First-principles data

We ran r2SCAN+U on a (001) slab of CaFeGaO4 (No. 63) (half a layer of CaO2 termination above FeGaO2, CaO2, FeGaO2, CaO2, FeGaO2, CaO2 and FeGaO2) and found that its specific surface energy is 1.1 J/m^2.

When a (0001) slab of N6Ta5 (No. 193) (half a layer of Ta termination above 3 N) is calculated with r2SCAN, the specific surface energy is 2.4 J/m^2.

We ran r2SCAN+U on the (01-1) surface of Y2V2O7 (P-1) (ending in O over 2 V) and found that its specific surface energy is 0.9 J/m^2.

We ran r2SCAN on a (011) slab of CsH3O6P2 (No. 2) (2 H termination above half a layer of O and O) and found that its specific surface energy is 0.3 J/m^2.

We ran r2SCAN on a (110) slab of CeInPt4 (No. 216) (half a layer of Pt termination above CePt2In) and found that its specific surface energy is 1.4 J/m^2.

When a (11-20) slab of AgNO3 (No. 161) (O termination above O and O) is calculated with r2SCAN, the specific surface energy is 0.3 J/m^2.

We ran r2SCAN on a (111) slab of L12 AlCu3 (No. 221) (AlCu3 termination above AlCu3) and found that its specific surface energy is 1.5 J/m^2.

When a (201) slab of La2MgPd2 (No. 127) (Pd termination above La) is calculated with r2SCAN, the specific surface energy is 0.9 J/m^2.

When a (10-10) slab of BaCaF6Mg (No. 163) (Ca (out of CaMg) termination above 2 F, 2 F, Mg (out of CaMg) and 2 F) is calculated with r2SCAN, the specific surface energy is 0.7 J/m^2.

When a (100) slab of MgRu2W (No. 225) (half a layer of Ru termination above MgW) is calculated with r2SCAN, the specific surface energy is 3.0 J/m^2.

We ran r2SCAN+rVV10 on a (110) slab of La4PSe3 (No. 65) (half a layer of Se termination above 2 La) and found that its specific surface energy is 1.3 J/m^2.

When a (103) slab of F4Te (No. 19) (half a layer of F termination above F (out of TeF3), half a layer of Te2F2, TeF2 (out of TeF3), 2 F, 2 F, half a layer of F and 2 F) is calculated with r2SCAN+rVV10, the specific surface energy is 0.3 J/m^2.

When a (10-1) slab of HO6SrTeV (No. 14) (O termination above O (out of VO), Sr (out of SrO), O (out of SrO), Te, V (out of VO), HO and O) is calculated with r2SCAN, the specific surface energy is 0.5 J/m^2.

When a (10-1) slab of CuF6Sn (No. 2) (half a layer of F termination above 2 F and CuSn) is calculated with r2SCAN, the specific surface energy is 0.3 J/m^2.

We ran r2SCAN on the (10-1) surface of Sc2GeO5 (C2/c) (ending in O over ScO) and found that its specific surface energy is 0.9 J/m^2.

When a (0001) slab of BaCu (No. 194) (Ba termination above 2 Cu) is calculated with r2SCAN+rVV10, the specific surface energy is 0.3 J/m^2.

When a (0001) slab of FeNb4S8 (No. 194) (half a layer of Fe termination above 4 S) is calculated with r2SCAN, the specific surface energy is 0.5 J/m^2.

We ran r2SCAN on a (10-11) slab of Co3IrZr2 (No. 166) (half a layer of Co termination above Zr) and found that its specific surface energy is 2.5 J/m^2.

When a (100) slab of cubic AsBaPt (Pt termination above Ba) is calculated with r2SCAN+rVV10, the specific surface energy is 0.9 J/m^2.

We ran r2SCAN+rVV10 on a (111) slab of ClPrTe (No. 129) (Pr termination above Te) and found that its specific surface energy is 0.6 J/m^2.

When a (010) slab of Ag2S2SnTe (No. 44) (Ag termination above S) is calculated with r2SCAN+rVV10, the specific surface energy is 0.4 J/m^2.

When a (10-10) slab of AsRhSc (No. 189) (Sc termination above As) is calculated with r2SCAN, the specific surface energy is 1.6 J/m^2.

We ran r2SCAN on a (203) slab of K6O5Pb2 (No. 2) (PbO termination above K12Pb2O8) and found that its specific surface energy is 0.4 J/m^2.

When a (010) slab of Si2Zr (No. 70) (Si termination above Zr) is calculated with r2SCAN, the specific surface energy is 1.4 J/m^2.

We ran r2SCAN on a (11-20) slab of swedenborgite (Be4NaO7Sb) (half a layer of Be2O4 termination above NaBe2SbO3) and found that its specific surface energy is 1.9 J/m^2.

When the (001) surface of Cs2TeO4 (Pnma) (ending in Cs over 2 O) is calculated with r2SCAN, the specific surface energy is 0.2 J/m^2.

We ran r2SCAN on the (110) surface of TiO2(B) (C2/m) (ending in O over O and Ti) and found that its specific surface energy is 0.8 J/m^2. As measured, TiO2 (rutile, P42/mnm) has a mean surface energy of 2.2 J/m² (calorimetry).

When the (001) surface of Sr2Bi2O5 (P21/m) (ending in Bi over 2 O) is calculated with r2SCAN, the specific surface energy is 0.5 J/m^2.

When the (102) surface of AgAuS4 (P2/c) (ending in 2 S over AgAu) is calculated with r2SCAN, the specific surface energy is 0.6 J/m^2.

We ran r2SCAN on a (001) slab of GaIrSr (No. 129) (Sr termination above Ga) and found that its specific surface energy is 0.3 J/m^2.

We ran r2SCAN+rVV10 on a (010) slab of InSb-IV (No. 63) (In2Sb2 termination above InSb) and found that its specific surface energy is 0.4 J/m^2.

When a (10-10) slab of ErInPt (No. 189) (Er termination above Pt) is calculated with r2SCAN, the specific surface energy is 1.4 J/m^2.